transition-state theory on optB88-vdW//r2SCAN+rVV10 run on hydroxylated monoclinic ZrO₂ (1̄11) surface with a bridging OH density of 4.5 nm⁻², H2O adsorbed on a full inhibitor layer of 3-hexyne (bound by hexyne + H* → C6H11*; 3.0 per nm²), 1.33 nm² cell (remark: r2SCAN+rVV10 missed its lab check on layers' densities and losses) finished: Arrhenius activation energy of molecular desorption at 250 °C = 1.08 eV, log10 k_des (k_des in s⁻¹) for desorption of the intact molecule at 150 °C = 4.0, log10 k_des (k_des in s⁻¹) for desorption of the intact molecule at 250 °C = 6.5, log10 k_des (k_des in s⁻¹) for desorption of the intact molecule at 350 °C = 8.1, log10 k_des (k_des in s⁻¹) for desorption of the intact molecule at 450 °C = 9.3
r2SCAN-D4//ωB97X-D3(BJ) run on dissociation of LaFCl₂ into LaCl₂ and F in the gas phase (remark: not checked against measurements) finished: bond dissociation energy (BDE) at 0 K = 6.73 eV
scalar-relativistic r2SCAN run on carbon–manganese neutral-atom pair in isolation, lowest electronic state found, the interaction energy over the bare nuclei's repulsion (remark: not checked against measurements) finished: screening function of the repulsive pair potential at 1.4 Å = -0.00188
PBEsol (partly with r2SCAN force constants) + T-matrix and Boltzmann transport run on cubic gallium phosphide, carbon atom occupying a gallium lattice site (C_Ga), charge -1, C relaxed off the site, no free-carrier scattering, 1e20 defects/cm³ (remark: the same calculation in r2SCAN missed its lab check on dopants that give free carriers; the defect's scattering is probably a little low; from a small supercell, whose images affect the defect strongly) finished: phonon thermal conductivity at 300 K with mean free paths limited to 20 nm by boundary scattering = 5.74 W/(m K), phonon thermal conductivity at 300 K with mean free paths limited to 100 nm by boundary scattering = 11.2 W/(m K), phonon thermal conductivity at 300 K with mean free paths limited to 1000 nm by boundary scattering = 20.8 W/(m K)